Simulation summary

We ran DFT-PBE on an orthorhombic Au<sub>2</sub>O<sub>3</sub>(010) slab (space group No. 43) (6.5 Å film) and found that its γ<sub>surf</sub> is 1.1 J m-2. When a monoclinic PdNi<sub>3</sub>GeSi(010) slab (space group No. 11) (7.5 Å film) is calculated with DFT-PBE, the γ<sub>surf</sub> is 1.6 J m-2. We ran DFT-PBE on a tetragonal MoGeSi(100) slab (space group No. 107) (8.2 Å film) and found that its γ<sub>surf</sub> is 2.2 J m-2. We ran DFT-PBEsol on an anti-rutile Ti<sub>2</sub>N(001) slab (7.5 Å film) and found that its γ<sub>surf</sub> is 3.0 J m-2. When an orthorhombic Ti<sub>3</sub>CN<sub>2</sub>(010) slab (space group No. 65) (6.4 Å film) is calculated with PET-MAD-S 1.6 (machine-learned potential), the γ<sub>surf</sub> is 1.7 J m-2. We ran DFT-PBE on an orthorhombic InAlN<sub>2</sub>(010) slab (space group No. 26) (17.4 Å film) and found that its γ<sub>surf</sub> is 1.4 J m-2. We ran DFT-PBEsol on the (11-20) surface of Zn2SSe (space group P3m1) (7.8 Å film) and found that its γ<sub>surf</sub> is 0.4 J m-2. When a hexagonal AuCd(11-20) slab (space group No. 187) (6.1 Å film) is calculated with DFT-PBEsol, the γ<sub>surf</sub> is 0.8 J m-2.